Computed values

ordered MgSn0.5Si0.5O3 (space group R3, no. 146) was studied in CAM-B3LYP (remark: doubtful: it includes the strain energy of another functional's geometry), where its formation energy referenced to the R-3 phases of MgSiO3 and MgSnO3 equals 38.63 meV/atom.